Crystal & Space group & Method & Distance to the next valence band of its spin [eV] & Distance to the valence top of the other spin [eV] \\
\hline
CeBiSe$_2$F$_2$ & R$\bar{3}$m, #166 & r2SCAN meta-GGA & 0.75 & 0.76 \\